We ran hybrid DFT (HSE06) on defect complex of an oxygen vacancy and an added fluorine atom near the a-La$_2$O$_3$/a-SiO$_2$ heterointerface (depth in a-La$_2$O$_3$ = 0.5 Å, relative to interface 1) (remark: one site in one model; shallow levels aren't counted; includes a wider rearrangement of the stack) and found that its equilibrium charge state for E$_F$ = E$_{VBM}$ of a-La$_2$O$_3$ is 1 e and its defect charge state with the Fermi level at the conduction band edge of amorphous La$_2$O$_3$ is -1 e.